Calculated properties

a mean-field microkinetic model on r2SCAN+rVV10//rev-vdW-DF2 (worse than guessing on published processes) gives three-step thermal Ir ALD on Ir(111) (Ir(Me-amd)(CO)2 → CH3CH2I → H2) (doses: 10 Pa for 2 s then 100 Pa for 10 s then 100 Pa for 10 s, with 5 s purges, Me-amd: N,N'-dimethylacetamidinate) (remark: this model missed its lab check; the model has no sink for the precursor's carbon, so any that stays limits growth; unlimited, CVD-like growth from an endless supply of gas, with solid C favoured) a net Ir gain per ALD cycle at a substrate temperature of 400 °C of 33 atoms/nm².